Formula & Case & Method & Remark & Initial-state contribution to the O 1s binding energy shift from the average over O atoms in the defect-free film [eV] & Initial-state O 1s core-level binding energy shift relative to the same atom in the defect-free structure [eV] \\
\hline
amorphous In-Ga-Zn-O (In:Ga:Zn = 5:1:6) & O atom (bonded to 2 In and 2 Zn; 2.70 Å from the defect) at an O vacancy holding one H (charge +1; as H on metal; the missing O was bonded to 2 In and 2 Zn; nearest metals Zn at 1.9 Å, In at 2.0 Å, In at 2.2 Å, Zn at 2.4 Å and Zn at 3.0 Å) & r2SCAN & not checked against measurements; a learned potential made the glass; without the cell's charged background, about 0.2 eV higher per unit of positive charge; with the core hole its sign may differ & 0.84 & 0.15 \\